Calculated properties

compound	system	theory	remark	NQCC C_Q for ¹⁷O [MHz]
amorphous Ga-Zn oxide (Ga:Zn = 2:1)	O atom (bonded to 2 Ga and 1 Zn; 3.62 Å from the defect) at interstitial H (charge +1; as a hydroxyl; nearest metals Ga at 2.3 Å, Zn at 2.5 Å, Zn at 2.5 Å, Ga at 2.9 Å and Ga at 3.1 Å)	LAK on r²SCAN geometries	such values missed their lab check; a learned potential made the glass	4.21
non-crystalline In-Zn oxide of metal composition In:Zn = 2:1	O atom (bonded to 3 In and 1 Zn; 3.00 Å from the defect) at interstitial H (charge -1; as H on metal; nearest metals In at 1.8 Å, In at 1.8 Å, In at 3.2 Å, In at 3.5 Å and In at 3.6 Å)	HSE06 on r²SCAN geometries	such values missed their lab check; a learned potential made the glass; usually not the lowest form at this charge; includes a lasting rearrangement of the glass	3.79